DFT-HSE06 run on monoclinic KZnSbBr₂Cl₄ (C2) finished: mean electron mass = 1.09 m_e